First-principles data

We ran DFT-r2SCAN on Pd12SnBiAs2 (P2/m, no. 10) and found that its DOS within ~0.4 eV of EF is 0.524 states/eV per atom.

When a N-on-O substitution (site 4 of 5) in LiC2H3O5 (P1, no. 1) (sublattice concentration 1/20) is calculated with CAM-B3LYP (remark: doubtful), the computed widest gap in the density of states around EF is 3.893 eV.